PBEsol run on Mg2Hg3S4Se in R3m finished: hole mass (harmonic mean over directions) = 0.198 m_e
GLLB-SC run on 4H-SiC in P63mc, +1% biaxial strain in the (0001) plane finished: hole mass (harmonic mean over directions) = 0.596 m_e; vs observed: unstrained SiC (4H, P63mc): hole mass = 1 m_e (300 K)